First-principles data

hexagonal close-packed silver, -3% biaxial strain in the (0001) plane, other dimensions held; SCC-DFTB (tight binding); minimum optical phonon frequency ω_min at the Γ point (imaginary modes negative) 37.25 cm^-1
trigonal BaO9Sr2Ti3 (P-3m1); r²SCAN; effective mass of electrons 0.62 m₀
Al4P3Sb (Cm); r²SCAN; unit-cell parameter a 13.23 Å; lattice parameter b 3.989 Å; cell parameter along the c axis 6.918 Å; density 2.979 g/cm³; average nearest-neighbour interatomic distance 2.400 Å; ∠(a, c) of the conventional cell 100.0 degrees
YScIn2N4 (Cm), +2% biaxial strain in the (100) plane; PBE; strain energy 10.98 meV atom⁻¹; average in-plane normal stress (+ tensile, − compressive) 6.651 GPa
orthorhombic Si4Ti3Zr (Pmm2); r²SCAN+rVV10; density of electronic states g(E) within roughly 0.2 eV on either side of the Fermi level 0.427 states/eV per atom
tetragonal lithium nickel oxide (P4/mmm); PBEsol; net spin moment 0.05 Bohr magnetons per atom
rhombohedral Fe3Pd (R-3m), on the lattice of Fe3Co; LDA; density of electronic states g(E) within roughly 0.2 eV on either side of the Fermi level 1.342 states/eV per atom; average Fermi velocity 3.190 10⁵ m/s; spin polarisation in the vicinity of the Fermi level -11.68 %; maximum spin magnetic moment on a single atom 2.018 μB
HfGeO4 (P-4m2); r²SCANh; calculated smallest direct gap 2.425 eV